Calculated properties

Crystal	Space group	Method	Bulk elastic modulus [GPa]
tetragonal Tl2CdGeTe4	I-42m, #121	r2SCAN+rVV10	27